## clean anatase TiO<sub>2</sub>(101) surface, ordered monolayer of the phosphonic acid C7H9O3P (R-PO(OH)2 → RPO3H* + H*, R = benzyl, H* on a surface anion), Γ = 3.45 molecules nm⁻², 2/cell
optB88-vdW on rev-vdW-DF2 geometries results
remark: this kind of calculation missed its lab check; such changes were mostly too negative
work function shift relative to the uncoated surface, from the vacuum potential step in the absence of band bending: -1.09 eV

## alpha-bismuth telluride, point defect Sn<sub>Te</sub>, Wyckoff 6c, local environment 3 × Bi and 2 × Te, avg. neighbor distance 3.36 Å
r²SCAN+rVV10 with HSE06 band edges results
remark: a lower state may be missing; a further charge may be stable; this method missed its lab check
lower limit of the stable charge states: -2 e